DFT results

transition-state theory on rev-vdW-DF2//r2SCAN+rVV10 gives the etch step (*O)3SiF + HCl(g) → (*O)2SiClF + *OH (HCl breaking the Si-O back bond) on amorphous SiO2 with 4.1 F per nm² (at the Si that starts bonded to F at 1.56, O at 1.61, O at 1.62 and O at 1.64 Å, whose 1.64 Å bond breaks, 1.45 nm² cell) (remark: r2SCAN+rVV10 missed its lab check on barriers; one patch of a glass that a learned potential made; one site of one small amorphous model; the surface is metastable, as it has a lower form) a log10 of the forward rate per vacant site (s⁻¹) from the gas at a reactant partial pressure of 1 Torr and 25 °C of -17.8, a log10 of the forward rate per vacant site (s⁻¹) from the gas at a reactant partial pressure of 1 Torr and 250 °C of -9.2, a log10 of the forward rate per vacant site (s⁻¹) from the gas at a reactant partial pressure of 1 Torr and 600 °C of -4.5, a base-10 logarithm of the first-order rate constant in s⁻¹ for reaction of the adsorbed reactant at 25 °C of -12.8, a base-10 logarithm of the first-order rate constant in s⁻¹ for reaction of the adsorbed reactant at 250 °C of -2.6 and a base-10 logarithm of the first-order rate constant in s⁻¹ for reaction of the adsorbed reactant at 600 °C of 2.7.
transition-state theory on HSE06-D3(BJ)//r2SCAN+rVV10 with a ωB97M-V cluster correction predicts that the etch step (*Si)3Si(OCH3) + HCl(g) → (*Si)2SiCl(OCH3) + *SiH (HCl breaking the Si-Si back bond) on Si(111), with one H on each top Si atom (1.15 nm² cell) (remark: r2SCAN+rVV10 missed its lab check on barriers) has a log10 of the forward rate per vacant site (s⁻¹) from the gas at a reactant partial pressure of 1 Torr and 25 °C of -25.4, a log10 of the forward rate per vacant site (s⁻¹) from the gas at a reactant partial pressure of 1 Torr and 250 °C of -13.2, a log10 of the forward rate per vacant site (s⁻¹) from the gas at a reactant partial pressure of 1 Torr and 600 °C of -6.7, a base-10 logarithm of the first-order rate constant in s⁻¹ for reaction of the adsorbed reactant at 25 °C of -20.2, a base-10 logarithm of the first-order rate constant in s⁻¹ for reaction of the adsorbed reactant at 250 °C of -6.2 and a base-10 logarithm of the first-order rate constant in s⁻¹ for reaction of the adsorbed reactant at 600 °C of 1.3.